First-principles data

- hexagonal germanium oxide, Y_Ge–Y_Ge complex, charge -1, spin 1/2, about C1 symmetry, nucleus: Y with 6 O at 2.10 to 2.91 Å, part of the defect, 6.58 Å from the atom with the most spin: PBEsol on HSE06 geometries (remark: this charge is never the stable one; the isotropic part lacks core polarization) isotropic hyperfine constant a of yttrium-89 0.02 MHz, anisotropic ⁸⁹Y hyperfine parameter b (A∥ = a + 2b) -0.01 MHz
- cubic yttrium(III) oxide (space group Ia-3), N_O–N_O complex, charge -1, spin 1/2, about C2 symmetry, nucleus: Y with 5 O at 2.24 to 2.37 Å and 1 N at 2.28 Å, 2.28 Å from the atom with the most spin, mean of 2 alike: PBEsol on HSE06 geometries (remark: this charge is never the stable one; the isotropic part lacks core polarization) isotropic hyperfine constant a of yttrium-89 3.07 MHz, anisotropic ⁸⁹Y hyperfine parameter b (A∥ = a + 2b) -0.34 MHz
- anatase titania (space group I41/amd), Y_Ti, charge 0, spin 1/2, about C2v symmetry, nucleus: Y with 6 O at 2.12 to 2.33 Å, part of the defect, 2.33 Å from the atom with the most spin: PBEsol on HSE06 geometries (remark: a lower, rearranged state exists; the isotropic part lacks core polarization) isotropic hyperfine constant a of yttrium-89 4.01 MHz, anisotropic ⁸⁹Y hyperfine parameter b (A∥ = a + 2b) -0.45 MHz
- monoclinic ZrO2 (space group P21/c), Al on Zr's site next to Y on Zr's site, charge -1, spin 1/2, about C1 symmetry, nucleus: Y with 7 O at 2.16 to 2.57 Å, part of the defect, 2.57 Å from the atom with the most spin: PBEsol on HSE06 geometries (remark: this charge is never the stable one; the isotropic part lacks core polarization) isotropic hyperfine constant a of yttrium-89 -7.88 MHz, anisotropic ⁸⁹Y hyperfine parameter b (A∥ = a + 2b) -1.93 MHz
- ZrSiO4 (space group I41/amd), P on Si's site next to Y on Zr's site, charge +1, spin 1/2, about Cs symmetry, nucleus: Y with 8 O at 2.20 to 2.50 Å, part of the defect, 2.5 Å from the atom with the most spin: PBEsol on HSE06 geometries (remark: the isotropic part lacks core polarization) isotropic hyperfine constant a of yttrium-89 1.81 MHz, anisotropic ⁸⁹Y hyperfine parameter b (A∥ = a + 2b) 0.03 MHz
- hexagonal La2O3 (space group P-3m1), Y on La's site, charge -1, spin 1/2, about Cs symmetry, nucleus: Y with 7 O at 2.22 to 2.95 Å, part of the defect, 5.22 Å from the atom with the most spin: PBEsol on HSE06 geometries (remark: hardly checked against measurements for such a metal; the defect's images may have set the spin's place; the isotropic part lacks core polarization) isotropic hyperfine constant a of yttrium-89 0.26 MHz, anisotropic ⁸⁹Y hyperfine parameter b (A∥ = a + 2b) -0.84 MHz
- baddeleyite-type hafnium dioxide, Y_Hf–Mg_Hf complex, charge 0, spin 1/2, about C1 symmetry, nucleus: Y with 7 O at 2.16 to 2.39 Å, part of the defect, 3.23 Å from the atom with the most spin: PBEsol on HSE06 geometries (remark: the isotropic part lacks core polarization) isotropic hyperfine constant a of yttrium-89 -0.25 MHz, anisotropic ⁸⁹Y hyperfine parameter b (A∥ = a + 2b) -0.72 MHz
- HfSiO4 (space group I41/amd), Y on Hf's site next to Y on Hf's site, charge 0, spin 1, about C2h symmetry, nucleus: Y with 8 O at 2.13 to 2.45 Å, part of the defect, 2.35 Å from the atom with the most spin, mean of 2 alike: hybrid DFT (HSE06) (remark: the isotropic part lacks core polarization) isotropic hyperfine constant a of yttrium-89 3.41 MHz, anisotropic ⁸⁹Y hyperfine parameter b (A∥ = a + 2b) 0.09 MHz
- HZO (space group Pc), V_O–Y_Zr complex, polar orthorhombic phase, Hf and Zr in alternate (001) planes, charge +2, spin 1/2, on the O site with 1 Hf and 2 Zr at a mean 2.11 Å, about C1 symmetry, nucleus: Y with 7 O at 2.18 to 2.79 Å, part of the defect, 2.35 Å from the atom with the most spin: hybrid DFT (HSE06) (remark: the isotropic part lacks core polarization) isotropic hyperfine constant a of yttrium-89 0.85 MHz, anisotropic ⁸⁹Y hyperfine parameter b (A∥ = a + 2b) -0.66 MHz
- aluminum nitride, V_Al–Y_Al complex, charge 0, spin 3/2, about Cs symmetry, nucleus: Y with 5 N at 2.15 to 2.61 Å, part of the defect, 4.28 Å from the atom with the most spin: hybrid DFT (HSE06) (remark: the isotropic part lacks core polarization) isotropic hyperfine constant a of yttrium-89 1.94 MHz, anisotropic ⁸⁹Y hyperfine parameter b (A∥ = a + 2b) -0.58 MHz